DFT results

| formula | space group | method | result |
|---|---|---|---|
| BiRhS2 | P3m1 | r2SCAN+rVV10 | unscreened free-carrier plasma energy ħω_p 4.44 eV; lowest principal unscreened plasma frequency 1.26 eV; position of the lowest plasmon resonance 6.59 eV; threshold photon energy ħω_ib for interband absorption 0.52 eV; solar energy absorption of an opaque layer 47 %; daylight transmittance of a 10 nm film 28 % |
| Sr2ZnIn2 | Amm2 | DFT (r2SCAN) | density of states at the Fermi level 0.55 per eV per atom |